Computed values

- Au(001)/TiSi₂(111) (C49 type): r²SCAN+rVV10 θ_c 42 degrees
- Ta₂Nb₅Co₆ (space group R3̄m): r²SCAN with spin–orbit coupling magnetic anisotropy constant K 1.15 MJ/m³, MCA energy 0.22 meV per magnetic atom
- SrVGe₃ (space group P6₃/mmc): r²SCAN with spin–orbit coupling magnetic anisotropy constant K 0.026 MJ/m³, MCA energy 0.016 meV per magnetic atom
- Sn₄TeS₃ (space group Pm): HSE06 with spin–orbit coupling undoped σ/τ along the least conducting axis at 300 K 2.1e-06 ×10¹⁸ per Ω m s